Calculated properties

Within r2SCAN+rVV10, the Cr interstitial (Crᵢ) in ZnTe [F-43m] (remark: the guest may have taken a host atom's site) is found to have a Bader charge on Cr for defect charge state q = -1 of 0.70 e.